First-principles data

Within r²SCAN, an O atom (bonded to 2 In and 1 Ga; 3.34 Å from the defect) at an O vacancy holding one H (charge +1; as H on metal; the missing O was bonded to 1 In and 2 Zn; nearest metals In at 1.9 Å, Zn at 2.2 Å, Zn at 2.3 Å, Zn at 3.3 Å and In at 4.1 Å) in amorphous InGaZnO4 of low density (5.24 g/cm³) (remark: not checked against measurements; a learned potential made the glass; includes a lasting rearrangement of the glass; without the cell's charged background, about 0.2 eV higher per unit of positive charge; with the core hole its sign may differ) is found to have an initial-state O 1s binding-energy shift (relative to its element's mean in the defect-free film) of 0.13 eV and an initial-state O 1s binding-energy shift (relative to the same atom without the defect) of 0.28 eV.